Simulation summary

Within r2SCAN meta-GGA, an O atom (bonded to 1 In and 2 Zn; 3.46 Å from the defect) at an O vacancy holding two H (charge +2; as one H on metal and a hydroxyl; the missing O was bonded to 1 In, 1 Ga and 2 Zn; nearest metals Zn at 2.0 Å, Zn at 2.0 Å, In at 2.2 Å, Ga at 2.4 Å and Zn at 3.4 Å) in amorphous multicomponent oxide with In, Ga and Zn cations in a mole ratio of 1:1:2 (remark: such values missed their lab check; a learned potential made the glass) is found to have a ¹⁷O NMR quadrupolar coupling parameter C_Q of 4.89 MHz and an electric field gradient asymmetry parameter of 0.39. An O atom (bonded to 1 In and 3 Ga; 3.23 Å from the defect) at interstitial H (charge +1; as a hydroxyl; nearest metals Ga at 2.6 Å, Ga at 2.6 Å, In at 2.7 Å, Zn at 2.8 Å and Ga at 2.8 Å) in amorphous multicomponent oxide with In, Ga and Zn cations in a mole ratio of 2:3:1 was studied in HSE06 on r²SCAN geometries (remark: such values missed their lab check; a learned potential made the glass; includes a lasting rearrangement of the glass), where its ¹⁷O NMR quadrupolar coupling parameter C_Q equals -3.48 MHz. An O atom (bonded to 3 Ga; 2.93 Å from the defect) at interstitial H (charge +1; as a hydroxyl; nearest metals Ga at 2.3 Å, Ga at 2.6 Å, Ga at 2.7 Å, Ga at 3.1 Å and Ga at 3.3 Å) in amorphous Ga-Zn mixed oxide with a molar Ga-to-Zn ratio of 2:1 was studied in HSE06 on r²SCAN geometries (remark: such values missed their lab check; a learned potential made the glass; includes a lasting rearrangement of the glass), where its ¹⁷O NMR quadrupolar coupling parameter C_Q equals 5.83 MHz. Within r2SCAN meta-GGA, an O atom (bonded to 3 In at 2.04 to 2.12 Å) in amorphous In-Zn mixed oxide with a molar In-to-Zn ratio of 5:1 (defect-free quenched configuration #3) (remark: such values missed their lab check; a learned potential made the glass) is found to have a ¹⁷O NMR quadrupolar coupling parameter C_Q of 4.70 MHz and an electric field gradient asymmetry parameter of 0.44. An O atom (bonded to 4 In at 2.07 to 2.26 Å) in amorphous In-Zn oxide (In:Zn = 1:1) (defect-free, quenched sample 5) was studied in HSE06 on r²SCAN geometries (remark: such values missed their lab check; a learned potential made the glass), where its ¹⁷O NMR quadrupolar coupling parameter C_Q equals -1.61 MHz. Within HSE06 on r²SCAN geometries, an O atom (bonded to 3 Ga at 1.83 to 2.07 Å) in a-Ga2O3 (defect-free quenched configuration #7) (remark: such values missed their lab check; a learned potential made the glass) is found to have a ¹⁷O NMR quadrupolar coupling parameter C_Q of 5.47 MHz. Within r2SCAN meta-GGA, an O atom (bonded to 1 In and 3 Zn; to 1 In and 2 Zn without the defect; 3.00 Å from the defect) at an O vacancy holding two H (charge 0; as two H on metals; the missing O was bonded to 1 Ga and 3 Zn; nearest metals Zn at 1.9 Å, Zn at 2.0 Å, Zn at 2.5 Å, Ga at 3.2 Å and Zn at 3.3 Å) in amorphous multicomponent oxide with In, Ga and Zn cations in a mole ratio of 2:1:3 (remark: such values missed their lab check; a learned potential made the glass) is found to have a ¹⁷O NMR quadrupolar coupling parameter C_Q of 4.03 MHz and an electric field gradient asymmetry parameter of 0.83. Within r2SCAN meta-GGA, an O atom (bonded to 3 Ga; 3.12 Å from the defect) at an O vacancy holding one H (charge -1; as H on metal; the missing O was bonded to 2 Ga and 1 Zn; nearest metals Ga at 1.4 Å, Ga at 1.8 Å, Zn at 2.8 Å, Ga at 3.2 Å and Ga at 3.3 Å) in amorphous Ga-Zn mixed oxide with a molar Ga-to-Zn ratio of 5:1 (remark: such values missed their lab check; a learned potential made the glass; metals trap two of the electrons) is found to have a ¹⁷O NMR quadrupolar coupling parameter C_Q of 6.40 MHz and an electric field gradient asymmetry parameter of 0.46. An O atom (bonded to 1 In, 1 Ga and 1 Zn at 1.84 to 2.12 Å) in amorphous multicomponent oxide with In, Ga and Zn cations in a mole ratio of 3:1:1 (defect-free quenched configuration #6) was studied in HSE06 on r²SCAN geometries (remark: such values missed their lab check; a learned potential made the glass), where its ¹⁷O NMR quadrupolar coupling parameter C_Q equals 4.74 MHz. Within HSE06 on r²SCAN geometries, an O atom (bonded to 2 Ga and 1 Zn; 3.67 Å from the defect) at interstitial H (charge +1; as a hydroxyl; nearest metals Zn at 2.5 Å, Ga at 2.5 Å, Zn at 2.5 Å, Zn at 2.6 Å and Ga at 2.8 Å) in amorphous Ga-Zn mixed oxide with a molar Ga-to-Zn ratio of 1:1 (remark: such values missed their lab check; a learned potential made the glass; includes a lasting rearrangement of the glass) is found to have a ¹⁷O NMR quadrupolar coupling parameter C_Q of 5.93 MHz. Within HSE06 on r²SCAN geometries, an O atom (bonded to 3 In and 1 Ga at 1.97 to 2.20 Å) in amorphous In-Ga mixed oxide with a molar In-to-Ga ratio of 3:1 (defect-free quenched configuration #5) (remark: such values missed their lab check; a learned potential made the glass) is found to have a ¹⁷O NMR quadrupolar coupling parameter C_Q of 1.58 MHz. Within HSE06 on r²SCAN geometries, an O atom (bonded to 5 Zn at 2.00 to 2.31 Å) in amorphous Ga-Zn oxide (Ga:Zn = 1:5) (defect-free, quenched sample 5) (remark: such values missed their lab check; a learned potential made the glass) is found to have a ¹⁷O NMR quadrupolar coupling parameter C_Q of 4.66 MHz. An O atom (bonded to 2 In and 1 Ga at 1.82 to 2.19 Å) in amorphous multicomponent oxide with In, Ga and Zn cations in a mole ratio of 1:2:1 (defect-free quenched configuration #8) was studied in HSE06 on r²SCAN geometries (remark: such values missed their lab check; a learned potential made the glass), where its ¹⁷O NMR quadrupolar coupling parameter C_Q equals 5.53 MHz. An O atom (bonded to 2 In and 2 Zn; 3.22 Å from the defect) at an O vacancy holding one H (charge +1; as H on metal; the missing O was bonded to 1 In, 1 Ga and 1 Zn; nearest metals Ga at 1.7 Å, Zn at 1.8 Å, In at 2.3 Å, Zn at 3.4 Å and In at 3.5 Å) in amorphous multicomponent oxide with In, Ga and Zn cations in a mole ratio of 5:1:3 was studied in HSE06 on r²SCAN geometries (remark: such values missed their lab check; a learned potential made the glass), where its ¹⁷O NMR quadrupolar coupling parameter C_Q equals 3.33 MHz. Within HSE06 on r²SCAN geometries, an O atom (bonded to 4 Zn; 2.69 Å from the defect) at an O vacancy (charge +2; the missing O was bonded to 4 Zn; nearest metals Zn at 1.9 Å, Zn at 2.0 Å, Zn at 2.1 Å, Zn at 2.9 Å and Zn at 3.3 Å) in amorphous In-Zn oxide (In:Zn = 1:5) (remark: such values missed their lab check; a learned potential made the glass) is found to have a ¹⁷O NMR quadrupolar coupling parameter C_Q of -1.85 MHz. Within r2SCAN meta-GGA, an O atom (bonded to 1 In and 2 Ga at 1.83 to 2.17 Å) in amorphous In-Ga-Zn oxide (In:Ga:Zn = 3:2:1) (defect-free, quenched sample 8) (remark: such values missed their lab check; a learned potential made the glass) is found to have a ¹⁷O NMR quadrupolar coupling parameter C_Q of 4.89 MHz and an electric field gradient asymmetry parameter of 0.84.